Calculated properties

[HSE06-D3(BJ)//r²SCAN+rVV10 with a ωB97M-V cluster correction] a-SiO₂ with 4.1 surface OH sites per nm², etch step (*O)SiF3 + SF4(g) → *OSF3 + SiF4(g) (SF4 breaking the last Si-O back bond; once the site has reacted with 2 HF), Si center with bond distances of 1.56, 1.57 and 1.57 Å to F and 1.60 Å to O before reaction, 1.60 Å bond cleaved, 1.45 nm² simulation cell (remark: not checked against measurements; a better way to the gas may need less; one patch of a glass that a learned potential made; one site of one small amorphous model; the surface is metastable, as it has a lower form): desorption energy of the gas-phase product = 0.41 eV
[r²SCAN+rVV10//rev-vdW-DF2] reaction SiH2Cl2* → SiH2Cl* + Cl* on Co/Si-terminated CoSi(100) precovered with 8.5 Cl per nm², simulation cell of 1.17 nm² in the surface plane (remark: the same calculation in rev-vdW-DF2 missed its lab check on clean surfaces' barriers; the layer rearranges into a higher form than its reference, and a lower one may exist; the slab's lower magnetic state isn't used; it binds differently on the clean surface): ΔEa,app (covered − clean), with gas-phase reference states = 3.61 eV
[ωB97M-V//ωB97X-D3(BJ)] SiFCl₂⁺ + F dissociation pathway of isolated SiF₂Cl₂⁺ (remark: not checked against measurements): fragmentation energy at 0 K = 2.89 eV
[r²SCAN] an O vacancy with added NH near the interface of amorphous SiO2 on amorphous InGaZnO4, 1.3 Å into the amorphous InGaZnO4 from interface 1 (remark: one site in one model; a lower structure may be missing; not checked against measurements): ΔE of passivation exchanging atoms with molecular N₂ and H₂ (negative means exothermic), EF = midgap of amorphous InGaZnO₄ = 0.72 eV, reaction energy of defect + NH₃ → passivated defect + H₂ (negative if exothermic), Fermi level at mid-gap of amorphous InGaZnO₄ = 1.71 eV
[r²SCAN] Co at the Σ11 (113)[1-10] symmetric tilt grain boundary in fcc Rh, one solute atom per 0.84 nm² (remark: not checked against measurements): surface binding energy of the solute relative to a substitutional site in bulk Rh, negative for binding, for the site inherited from the cleaved boundary = -0.22 eV
[a collision-limit estimate on ωB97M(2)//PBE0-D3(BJ)] gas-phase reaction CuCl(CO) → CuCl + CO (remark: not checked against measurements): log10 of an upper bound on the high-pressure rate constant in s⁻¹ at 200 °C = -4.0, log10 of an upper bound on the high-pressure rate constant in s⁻¹ at 300 °C = -0.3, log10 of an upper bound on the high-pressure rate constant in s⁻¹ at 400 °C = 2.3
[rev-vdW-DF2] cleavage of chlorine from surface-bound SiCl₃CH₃, with SiCl₂CH₃ and Cl both staying adsorbed, on C54-TiSi₂(111) terminated by silicon (remark: this method missed its lab check): activation energy (Ea) relative to the adsorbed reactant state = 0.72 eV, transition-state energy relative to the gas-phase reactant = 0.32 eV
[PBE0-D3(BJ)/SMD//B3LYP-D4] the aqueous cleavage of the Si-Si bond of SiH(SiH3)2-SiH3 (a cluster model of silicon) by F⁻ with NH4⁺, 3 further explicit waters, etchant at 1 mol/L, its parts already together, associative path (remark: this method missed its lab check): ΔG of the reactant complex vs. separated reactants (25 °C) = 29.2 kJ mol⁻¹, G(TS1) − G(separated reactants) for Si–F formation at 25 °C = 73.5 kJ mol⁻¹, free energy of intermediate 1 (adduct) at 25 °C with respect to the separated reactants = 63.7 kJ mol⁻¹, Gibbs energy of the second transition state relative to the separated reactants (Si-O forms and Si-Si breaks, 25 °C) = 132.3 kJ/mol, Gibbs energy of the 2nd intermediate with respect to the infinitely separated reactants at 25 °C (bond ruptured, new group attached to the centre) = 131.1 kJ mol⁻¹, free energy of the third activated complex (H transfer) relative to the sum of the individual reactant free energies at 25 °C = 126.8 kJ mol⁻¹
[GGA-PBEsol] F on O's site in a stack of monoclinic HfO₂(010) between TiN(001) electrodes, 2.1 angstrom from the electrode's outer atomic plane at interface no. 1, bonding partners 3 Hf and 1 Ti, 9.4×10¹³ per square centimetre (remark: one site in one model; includes another atom's leaving its site): number of electrons transferred from the defect to the electrode (Bader) = 0.49, atoms-in-molecules (AIM) net charge on the fluorine atom = -0.77 e
[r²SCAN+rVV10] clean (0001) facet of Ru, reaction Ru(chd)(CO)3 → C9H7O3Ru* + H* (by C-H scission; Ru(chd)(CO)3 = tricarbonyl(1,3-cyclohexadiene)ruthenium) at a full inhibitor layer of bis(dimethylamino)dimethylsilane (bound by SiMe2(NMe2)2 → SiC6H17N2* + ½ H2; 1.9 per nm²), lateral cell area: 1.57 nm² (remark: an unconfirmed saddle; the inhibitors move aside, over an unknown barrier): C–H distance of the forming or breaking bond in the activated complex = 1.57 Å, H–Ru distance of the forming or breaking bond in the activated complex = 2.76 Å, C–Ru distance of the forming or breaking bond in the activated complex = 3.60 Å
[HSE06 ΔSCF on r²SCAN+rVV10 geometries] gaseous tetramethoxohafnium (Hf(OMe)4), Hf atom (bonded to 4 O), free molecule (remark: its lab check passed, but lacked some of these elements; its calibration, in a metal, may not carry over; less sure for a transition metal in a compound): Hf 4f7/2 binding energy (referenced to the vacuum level, calibrated to one measured line) = 21.55 eV
[ωB97X-D3(BJ)] gas-phase reaction WCl₆ + HI → WCl₅I + HCl: reaction entropy change ΔS at 298 K and a pressure of 1 bar = 13.9 J/(mol K), zero-point energy correction to the reaction enthalpy = 1.4 kJ mol⁻¹